Simulation summary

According to HSE06 hybrid DFT, a neutral Si-on-Ga antisite in trigonal Y₃NiGa₃Si₂ (space group P31m) (27-atom simulation cell) has an electronic density of states near the Fermi level (within about 0.4 eV) of 0.361 states/eV per atom.

At the r2SCAN meta-GGA level, Fe replacing Ga (site 3 of 3) in monoclinic Ga₃Al₄N₇ (space group Cm) (1 of 6 replaced) shows a ΔE_sub of 1.60 eV.